| Compound | Space group | measured | Theory | Result |
|---|---|---|---|---|
| RbMgVO4 | R3 | - | r2SCAN | calculated density 2.81 g/cm3; cohesive energy 5.30 eV per atom |
| GaZnNa | Cmcm, #63 | - | r2SCAN | calculated density 4.71 g/cm3; cohesive energy 1.90 eV per atom; DOS at E_F 0.31 per eV per atom |
| CuCsF₆ | P4₂/mcm, #132 | - | r2SCAN | calculated density 3.55 g/cm3; signed distance to the hull of all other phases (positive above) 49 meV per atom; cohesive energy 2.85 eV per atom |
| SnCl₂ (tin dichloride) | P6₃/m, #176 | SnCl2 (Pnma): density 3.952 g/cm³ (298 K, solidified from melt, specific gravity 25/4 C), cohesive energy 870.6 kJ/mol, or 3.008 eV per atom (standard enthalpy of atomisation at 298 K) | r2SCAN+rVV10 | calculated density 3.86 g/cm3; signed distance to the hull of all other phases (positive above) 5 meV per atom; cohesive energy 3.24 eV per atom |
| Ru₂BaO₆ | Fm3̄m, #225 | - | r2SCAN+rVV10 | calculated density 6.25 g/cm3; signed distance to the hull of all other phases (positive above) 163 meV per atom; cohesive energy 5.16 eV per atom |
| U₅C₃S₂ | R3̄m, #166 | - | r2SCAN | calculated density 11.90 g/cm3; cohesive energy 6.46 eV per atom; DOS at E_F 0.56 per eV per atom |
| GaGeBr₃ | R3c, #161 | - | vdW-DF-cx | calculated density 4.09 g/cm3; signed distance to the hull of all other phases (positive above) 100 meV per atom |
| HoSeF | P4/nmm, #129 | - | r2SCAN | calculated density 8.38 g/cm3; signed distance to the hull of all other phases (positive above) 41 meV per atom |
| InCsTe₃ | P2₁/c, #14 | - | r2SCAN+rVV10 | calculated density 5.01 g/cm3; signed distance to the hull of all other phases (positive above) 30 meV per atom; cohesive energy 2.89 eV per atom |
| CsRbS₂C₂N₂ | P1, #1 | - | r2SCAN | calculated density 2.68 g/cm3; cohesive energy 4.54 eV per atom |
| AgCs | Pm3̄m, #221 | - | r2SCAN+rVV10 | calculated density 4.89 g/cm3; cohesive energy 1.83 eV per atom; DOS at E_F 0.028 per eV per atom |
| SmTc2 | P63/mmc | - | PBE | calculated density 10.08 g/cm3; DOS at E_F 1.17 per eV per atom |